Simulation summary

GGA-PBEsol predicts that a (100) slab of CaPdNiP2 (≈8-Å-thick layer) has an a of 3.994 angstrom, a lattice parameter b of 9.469 angstrom, a mean nearest-neighbor separation of 2.385 angstrom and a separation of the outermost nuclei along the surface normal of 6.157 angstrom.
r²SCAN predicts that TaNb3B4 [Pm-3m] has a theoretical density of 8.567 g cm⁻³, a mean nearest-neighbor separation of 2.301 angstrom, an a of 4.602 angstrom, a mean Ta–neighbor distance (6 nearest neighbors) of 2.301 angstrom and a mean Nb–neighbor distance (6 nearest neighbors) of 2.301 angstrom.